DFT results

At the PBE+D3 level, SnSSe (P2/m, monoclinic) (+2% axial strain in the [001] direction) shows a lowest q = 0 optical phonon frequency ν_opt (minus sign if imaginary) of 64.43 cm⁻¹. According to PET-OMat-S+D3(BJ) (machine-learned potential), PbCdSeTe (Pmm2, orthorhombic) has a lowest q = 0 optical phonon frequency ν_opt (minus sign if imaginary) of 18.22 cm⁻¹. According to PET-OMAD-S+D3(BJ) (machine-learned potential), MoSTe (R3m, rhombohedral) has a lowest q = 0 optical phonon frequency ν_opt (minus sign if imaginary) of 170.6 cm⁻¹. According to SevenNet-l3i5 (machine-learned potential), an atomically thin sheet of TiSTe (in-plane εxx = εyy = +1%) has a lowest q = 0 optical phonon frequency ν_opt (minus sign if imaginary) of 91.38 cm⁻¹. According to SevenNet-0 (machine-learned potential), Al4GaP4As (R3m, rhombohedral) has a lowest q = 0 optical phonon frequency ν_opt (minus sign if imaginary) of 52.91 cm⁻¹. At the PBE+D3(BJ) level, As (Cmce) shows a lowest q = 0 optical phonon frequency ν_opt (minus sign if imaginary) of -26.02 cm⁻¹. According to GGA-PBE, Zn (P6/mmm) has a lowest q = 0 optical phonon frequency ν_opt (minus sign if imaginary) of -41.43 cm⁻¹. According to r2SCAN+rVV10, MoWS2Se2 (P3m1, trigonal) ((0001)-plane biaxial strain: -1%) has a lowest q = 0 optical phonon frequency ν_opt (minus sign if imaginary) of 16.29 cm⁻¹. At the AM05 level, an atomically thin sheet of C (+4% in-plane uniaxial strain perpendicular to the shortest lattice vector) shows a lowest q = 0 optical phonon frequency ν_opt (minus sign if imaginary) of 877.3 cm⁻¹. At the PET-OMat-S (machine-learned potential) level, zirconium titanium germanide (ZrTiGe2) (Pmmn, orthorhombic) shows a lowest q = 0 optical phonon frequency ν_opt (minus sign if imaginary) of -26.30 cm⁻¹. At the PET-OMAD-S (machine-learned potential) level, yttrium scandium gallium nitride (YScGaN3) (P3m1, trigonal) shows a lowest q = 0 optical phonon frequency ν_opt (minus sign if imaginary) of 93.83 cm⁻¹. At the GGA-PBEsol level, tantalum phosphide (TaP) (I41md, tetragonal) (-1.6% axial strain in the [100] direction) shows a lowest q = 0 optical phonon frequency ν_opt (minus sign if imaginary) of 143.6 cm⁻¹. According to r²SCAN, anatase-type ZrO2 (I41/amd) (-1% biaxial strain in the (001) plane) has a lowest q = 0 optical phonon frequency ν_opt (minus sign if imaginary) of 125.7 cm⁻¹, a relative permittivity εr (electronic contribution, averaged over directions) of 4.116, a zero-frequency electronic refractive index (directional average) of 2.029 and an optical birefringence (extraordinary minus ordinary) of -0.042. When unstrained ZrO2 (baddeleyite, P21/c) is measured, the size of the birefringence is 0.07 (single crystal, at 589 nm). When unstrained ZrO2 (phase not stated) is measured, the electronic permittivity is 4.8 (from refractive index squared) and the refractive index is 2.13. According to GGA-PBEsol, sodium silver oxide (Na3AgO) (Pm-3m, cubic) ((001)-plane biaxial strain: -1.6%) has a lowest q = 0 optical phonon frequency ν_opt (minus sign if imaginary) of 88.46 cm⁻¹. According to PBE+D3(BJ), Se (P3121, trigonal) has a lowest q = 0 optical phonon frequency ν_opt (minus sign if imaginary) of 127.4 cm⁻¹. At the GGA-PBEsol level, potassium lanthanum zirconium oxide (KLaZr2O6) (Fm-3m, cubic) shows a lowest q = 0 optical phonon frequency ν_opt (minus sign if imaginary) of -253.8 cm⁻¹, a relative permittivity εr (electronic contribution, averaged over directions) of 5.113, a zero-frequency electronic refractive index (directional average) of 2.261 and an optical birefringence (extraordinary minus ordinary) of 0.000.